{"compound": "Mn1 P1 V1", "space_group": "Pnma, #62", "method": "r²SCAN", "maximum sphere-projected spin moment [Bohr magnetons]": 2.21, "average spin splitting in the highest 1 eV of occupied states [eV]": 0.084, "avg. spin splitting (CBM to CBM + 1 eV) [eV]": 0.046, "maximal spin polarization P of the charge current [%]": 20, "stabilization energy of the best altermagnetic state over the best competing magnetic state [meV per magnetic atom]": 11}
{"compound": "Ge1 Hf1 Se1", "space_group": "P4/nmm, #129", "method": "r²SCAN", "centre of gravity of the occupied Se 4p states with respect to the Fermi energy [eV]": -4.63}